Computed values

MgZr2Pt (P4mm), neutral Zr vacancy (13-fold site), 32-atom cell / HSE06 / density of states within about 0.4 eV of the Fermi level: 0.496 states/eV per atom
Ta4FeCo (I422), neutral cobalt-site vacancy, vs. pure elements, 24 atoms/cell / r²SCAN / defect formation energy: 2.69 eV
La8AgCu2 (110) surface (C2/m), film thickness 9.9 Å / HSE06 / theoretical band gap: 0.00 eV
B2 RuAl (Pm-3m), substitutional molybdenum on the ruthenium site, on 1 of 16 sublattice sites / r²SCAN / density of states within about 0.4 eV of the Fermi level: 0.604 states/eV per atom
SrSiO3 (Pna21), (010) surface, 5.6 Å film / r²SCAN / theoretical smallest direct gap: 4.357 eV
GaS (R-3m), Co substituting for Ga, 1 in 14 / DD-r2SCANH / theoretical gap between filled and empty levels: 1.194 eV / net spin moment of the cell: 2 μB / largest spin moment on one atom: 2.269 μB
FeCoPt2 (Pmmm) / PET-OMat-S (machine-learned potential) / volume: 13.1 Å³ per atom
ZrTe2 (010) surface (C2/m), film thickness 5.8 Å / GGA-PBEsol / theoretical band gap: 0.00 eV
Li3IrO4 (P-1), neutral lithium-site vacancy (site 1 of 2), 32-atom supercell / r²SCAN (remark: doubtful: the moment doesn't fit the electron count, so bands are partly filled on this k-mesh) / net spin moment of the cell: 0.691 μB / largest spin moment on one atom: 0.848 μB
Cs2TiBr5I (100) surface (I4mm), film thickness 3.8 Å / LDA / electron affinity: 4.79 eV
TiNiCuAl (110) surface (F-43m), film thickness 4.2 Å / GGA-PBEsol / density of states within about 0.2 eV of the Fermi level: 0.751 states/eV per atom
MgGeF4 (P1) / rVV10 / volume: 14.0 Å³ per atom
Nb2Sn3Pb (Fdd2) / GGA-PBEsol / longitudinal speed of sound in a polycrystal: 4.303 km/s / transverse speed of sound in a polycrystal: 2.333 km/s / elastic Debye temperature: 275.2 K
Cd2PbGeP4 (I-4) / MS2 / energy of formation: 0.06 eV per atom
In2GaAs2Sb (I-4m2), substitutional hafnium on the indium site, on 1 of 10 sublattice sites / MS-PBEl (remark: doubtful: it includes the strain energy of another functional's geometry) / substitution energy: 0.79 eV
MnTe (I-4m2), substitutional bismuth on the tellurium site, on 1 of 16 sublattice sites / GGA-PBEsol / lattice constant a: 4.362 Å / lattice constant c: 6.076 Å / mean distance from the doped site to its 4 nearest neighbours: 2.728 Å / change in volume per atom: 0.006 %